PET-OMat-S (machine-learned potential) gives cubic mercuric telluride (110) [F-43m] (7.1 Å thick) a surface energy of 0.12 J/m².
AM05 gives GaAlAsSb (11-20) [R3m] (6.4 Å thick) an electron affinity of 4.62 eV.
DFT-LDA predicts that Zr substituting for Bi in Li2NbBiO6 [R3] (1 in 4) (remark: doubtful) has a substitution energy of -6.46 eV.
DFT (PBEsol) gives In3PAsSb [P3m1] a bulk modulus of 53 GPa.
PET-OMat-S (machine-learned potential) predicts that a (11-20)-oriented surface of Ni-Cu compound NiCu [P-6m2] (8.6 Å thick) has a surface energy of 2.09 J/m².
DFT (PBE) gives dhcp palladium (0001) (15.8 Å thick) a surface energy of 1.33 J/m². As measured, Pd (fcc, Fm-3m) has a mean surface energy of 2.1 J/m².
DFT (PBE) predicts that thortveitite-type indium digermanate (110) [C2/m] (10.6 Å thick) has a mean distance to the nearest neighbour of 1.847 Å, a distance between the film's outermost nuclei of 9.926 Å and a shortest distance between two atoms of 1.759 Å.
SevenNet-0+D3(BJ) (machine-learned potential) gives rock-salt strontia a formation energy of -2.90 eV per atom. In experiments on it, the formation enthalpy is -589.1 kJ/mol (298 K).